Calculated properties

Q: What does r2SCAN meta-GGA give for Ca2Ga2O5 (Ima2) (+2% biaxial strain in the (001) plane, other dimensions held)?
A: The avg. NN distance r_NN is 2.002 Å, the shortest Ca–neighbor distance in the first coordination shell is 2.360 Å and the d_max from Ca to its first coordination shell is 2.574 Å.